| formula | symmetry | case | method | 0–0 transition energy for hole capture starting from charge state -1 [eV] | relaxation energy for hole capture in charge state -1 [eV] | peak emission energy E_em for hole capture at charge -1 (if radiative) [eV] | 300 K emission peak width (FWHM) for capture of a VBM hole by the -1 charge state [eV] |
|---|---|---|---|---|---|---|---|
| MgZn2O3 | No. 44 | O interstitial | r2SCAN with HSE06 band edges | 2.73 | 1.38 | 1.35 | 0.64 |